{"formula": "beta-Ga2O3", "sg": "C2/m", "case": "Al on Ga's site next to interstitial O, charge +1, spin 1/2, on the Ga site with 6 O at a mean 2.00 Å, about C1 symmetry, nucleus: O with 3 Ga at 1.89 to 2.09 Å and 1 Al at 1.96 Å, 2.54 Å from the atom with the most spin", "xc": "r²SCAN on HSE06 geometries", "quadrupole coupling eQVzz/h of ¹⁷O [MHz]": -2.76, "net spin on the atom (in its Voronoi cell) [electrons]": 0.016}
{"formula": "monoclinic hafnium(IV) oxide", "case": "Mo-on-Hf substitution, charge -2, spin 1, about C1 symmetry, nucleus: O with 3 Hf at 2.08 to 2.23 Å and 1 Mo at 2.29 Å, 2.29 Å from the atom with the most spin", "xc": "r²SCAN on HSE06 geometries", "remark": "this charge is never the stable one", "quadrupole coupling eQVzz/h of ¹⁷O [MHz]": -1.59, "net spin on the atom (in its Voronoi cell) [electrons]": 0.026}
{"formula": "β-trisilicon tetranitride", "case": "O at an interstitial site, charge -1, spin 1/2, about Cs symmetry, nucleus: O with 1 Si at 1.76 Å, part of the defect and with the most spin", "xc": "r²SCAN on HSE06 geometries", "remark": "this charge is never the stable one", "quadrupole coupling eQVzz/h of ¹⁷O [MHz]": -11.5, "net spin on the atom (in its Voronoi cell) [electrons]": 0.733}
{"formula": "α-aluminum(III) oxide", "sg": "R-3c", "case": "defect pair of a C-on-O substitution and an O vacancy, charge -1, spin 1/2, about C1 symmetry, nucleus: O with 4 Al at 1.86 to 1.97 Å, 1.97 Å from the atom with the most spin", "xc": "r²SCAN on HSE06 geometries", "quadrupole coupling eQVzz/h of ¹⁷O [MHz]": 1.98, "net spin on the atom (in its Voronoi cell) [electrons]": 0.035}
{"formula": "bixbyite In2O3", "sg": "Ia-3", "case": "N on O's site next to interstitial H, charge +1, spin 1/2, about C1 symmetry, nucleus: O with 4 In at 2.12 to 2.23 Å, 2.89 Å from the atom with the most spin", "xc": "DFT-HSE06", "remark": "this charge is never the stable one; the sign means little, as η is near 1", "quadrupole coupling eQVzz/h of ¹⁷O [MHz]": -2.14, "field-gradient asymmetry η": 0.92}
{"formula": "indium gallium zinc oxide", "sg": "P2/m", "case": "Os-on-Ga substitution, Ga and Zn ordered in rows, charge +2, spin 1/2, about Cs symmetry, nucleus: O with 1 Os at 1.82 Å, 1 Ga at 2.01 Å and 1 Zn at 2.15 Å, 1.82 Å from the atom with the most spin, mean of 2 alike", "xc": "r²SCAN on HSE06 geometries", "quadrupole coupling eQVzz/h of ¹⁷O [MHz]": 6.84, "net spin on the atom (in its Voronoi cell) [electrons]": 0.111}
{"formula": "zinc monoxide", "case": "defect pair of a N-on-O substitution and a N-on-O substitution, charge +1, spin 1/2, about C1 symmetry, nucleus: O with 4 Zn at 1.92 to 1.98 Å, 3.82 Å from the atom with the most spin", "xc": "DD-PBE0 on HSE06 geometries", "remark": "this charge is never the stable one; the sign means little, as η is near 1", "quadrupole coupling eQVzz/h of ¹⁷O [MHz]": 0.92}
{"formula": "low quartz (silicon(IV) oxide)", "case": "Fe-on-Si substitution, charge 0, spin 2, about C2 symmetry, nucleus: O with 2 Si at 1.61 Å, 3.97 Å from the atom with the most spin, mean of 2 alike", "xc": "r²SCAN on HSE06 geometries", "quadrupole coupling eQVzz/h of ¹⁷O [MHz]": -5.09, "net spin on the atom (in its Voronoi cell) [electrons]": 0.002}
{"formula": "anatase TiO2", "sg": "I41/amd", "case": "Cu on Ti's site, charge +2, spin 5/2, about Cs symmetry, nucleus: O with 1 Cu at 1.96 Å and 2 Ti at 2.10 to 2.32 Å, 1.96 Å from the atom with the most spin", "xc": "r²SCAN on HSE06 geometries", "remark": "a lower, rearranged state exists", "quadrupole coupling eQVzz/h of ¹⁷O [MHz]": -12.5, "net spin on the atom (in its Voronoi cell) [electrons]": 0.988}
{"formula": "hafnon (hafnium(IV) silicate)", "case": "Hf vacancy, charge +1, spin 1/2, about C1 symmetry, nucleus: O with 1 Si at 1.70 Å and 1 Hf at 2.34 Å, with the most spin", "xc": "r²SCAN on HSE06 geometries", "remark": "the state is in doubt", "quadrupole coupling eQVzz/h of ¹⁷O [MHz]": -12.9, "net spin on the atom (in its Voronoi cell) [electrons]": 0.797}
{"formula": "hafnium zirconate", "sg": "Pc", "case": "N-on-O substitution, polar orthorhombic phase, Hf and Zr in alternate (001) planes, charge +2, spin 1/2, on the O site with 2 Hf and 1 Zr at a mean 2.11 Å, about C1 symmetry, nucleus: O with 2 Hf at 2.12 to 2.28 Å and 2 Zr at 2.16 to 2.20 Å, 2.52 Å from the atom with the most spin", "xc": "r²SCAN on HSE06 geometries", "quadrupole coupling eQVzz/h of ¹⁷O [MHz]": -1.52, "net spin on the atom (in its Voronoi cell) [electrons]": 0.014}
{"formula": "monoclinic zirconium(IV) oxide", "sg": "P2_1/c", "case": "N-on-O substitution, charge 0, spin 1/2, on the O site with 3 Zr at a mean 2.09 Å, about C1 symmetry, nucleus: O with 3 Zr at 2.05 to 2.15 Å, 2.83 Å from the atom with the most spin", "xc": "r²SCAN on HSE06 geometries", "remark": "this charge is never the stable one; the sign means little, as η is near 1", "quadrupole coupling eQVzz/h of ¹⁷O [MHz]": -0.39}
{"formula": "sinoite (disilicon dinitride oxide)", "case": "O-on-N antisite, charge 0, spin 1/2, about C1 symmetry, nucleus: O with 2 Si at 1.62 to 1.63 Å, 1.62 Å from the atom with the most spin", "xc": "r²SCAN on HSE06 geometries", "remark": "this charge is never the stable one", "quadrupole coupling eQVzz/h of ¹⁷O [MHz]": -4.18, "net spin on the atom (in its Voronoi cell) [electrons]": 0.088}
{"formula": "rutile tin(IV) oxide", "sg": "P4_2/mnm", "case": "O interstitial, charge +1, spin 1/2, about C1 symmetry, nucleus: O with 1 O at 1.31 Å and 2 Sn at 2.09 to 2.34 Å, part of the defect and with the most spin, mean of 2 alike", "xc": "DD-PBE0 on HSE06 geometries", "remark": "the sign means little, as η is near 1", "quadrupole coupling eQVzz/h of ¹⁷O [MHz]": -13.5}
{"formula": "gallium mononitride", "case": "defect pair of an O-on-N substitution and F at an interstitial site, charge +1, spin 1/2, about C1 symmetry, nucleus: O with 4 Ga at 1.94 to 2.14 Å, part of the defect, 3.91 Å from the atom with the most spin", "xc": "r²SCAN on HSE06 geometries", "remark": "this charge is never the stable one", "quadrupole coupling eQVzz/h of ¹⁷O [MHz]": -2.30, "net spin on the atom (in its Voronoi cell) [electrons]": 0.001}
{"formula": "hexagonal lanthanum sesquioxide", "sg": "P-3m1", "case": "defect pair of a N-on-O substitution and a La vacancy, charge +1, spin 1/2, on the O site with 4 La at a mean 2.39 Å, about C1 symmetry, nucleus: O with 1 N at 1.37 Å and 3 La at 2.55 to 2.58 Å, 1.37 Å from the atom with the most spin", "xc": "r²SCAN on HSE06 geometries", "quadrupole coupling eQVzz/h of ¹⁷O [MHz]": -11.1, "net spin on the atom (in its Voronoi cell) [electrons]": 0.138}
{"formula": "cubic yttrium sesquioxide", "sg": "Ia-3", "case": "O interstitial, charge +1, spin 1/2, about C1 symmetry, nucleus: O with 1 O at 1.32 Å and 3 Y at 2.31 to 2.60 Å, 1.32 Å from the atom with the most spin", "xc": "DFT-HSE06", "remark": "the sign means little, as η is near 1", "quadrupole coupling eQVzz/h of ¹⁷O [MHz]": -14.8, "field-gradient asymmetry η": 0.91}